When Nb3 O8 Rb1 (P21/m) is calculated with DD-RSH-CAM with spin-orbit coupling, the computed electronic band gap is 6.60 eV.
When chalcopyrite MgGeAs2 is calculated with HSE, the computed electronic band gap is 1.51 eV.
We ran r²SCAN on AcMg4Pd2 (P42/mnm) and found that its computed electronic band gap is 0.00 eV.
When Ag7 Sn1 (P-6m2) is calculated with r²SCAN+rVV10, the computed electronic band gap is 0.00 eV.